interstitial H at the Σ7 (321)[-111] symmetric tilt grain boundary in CsCl-type RuAl (solute coverage of 1.0 nm⁻²) was studied in RPBE (remark: not checked against measurements), where its ΔE<sub>seg</sub>, most stable site, referenced to the like site in bulk RuAl (negative for binding) equals -0.40 eV.